First-principles data

formula; symmetry; case; method; remark; result
SrMgSi(101) slab; Pnma; terminated by SrSi over Sr; r²SCAN; -; "Δz of surface Si (positive away from the slab center) -0.21 Å; Δz of surface Sr (positive away from the slab center) 0.14 Å"
BaLa2PtO5; P4/mbm; v_{Pt}, in the growth that favours it most; r²SCAN with HSE06 band edges; further charges may be stable; "energy of formation for net charge +2 with the electron chemical potential at the VBM 2.71 eV; energy of formation for net charge 0 with the electron chemical potential at the VBM 3.04 eV; energy of formation for net charge -1 with the electron chemical potential at the VBM 3.14 eV; energy of formation for net charge -2 with the electron chemical potential at the VBM 3.70 eV"